We ran PBEsol ΔSCF on r2SCAN+rVV10 geometries on an N atom (bonded to 2 C and Hf, and to Si of the surface; one of 2 alike) of intact adsorbed Hf(NMe2)4 on clean p(2×2)-reconstructed Si₀.₅Ge₀.₅(100) surface with asymmetric dimers (at a coverage of 0.82/nm²) (remark: its lab check passed, but had no case like this; one random arrangement of the alloy; a bond of the surface opens) and found that its core-level N 1s binding energy (from the vacuum level of the adsorbate-free surface, calibrated to one measured line) is 404.28 eV. We ran r2SCAN ΔSCF on r2SCAN+rVV10 geometries on an N atom (bonded to 2 C and Ta) of intact adsorbed Ta(NtBu)(NEt2)3 on β-Si₃N₄ (0001) surface without adsorbates (at a coverage of 0.67/nm²) (remark: its lab check passed, but had no case like this; the surface is metastable, as it has a lower form) and found that its core-level N 1s binding energy (from the vacuum level of the adsorbate-free surface, calibrated to one measured line) is 404.18 eV, its core-level N 1s binding-energy shift (relative to the substrate's own line) is 1.54 eV, its initial-state part of the N 1s shift (relative to the substrate's own line) is 1.65 eV and its final-state (screening) part of the N 1s shift (relative to the substrate's own line) is -0.11 eV.